* TiNb$_{5}$CoNi$_{5}$ in Imm2: DFT-r2SCAN (remark: doubtful: the cell and its end members may not have kept one structure) mixing enthalpy with respect to Immm TiNb$_{5}$Co$_{6}$ and Immm TiNb$_{5}$Ni$_{6}$ 4.927 meV atom⁻¹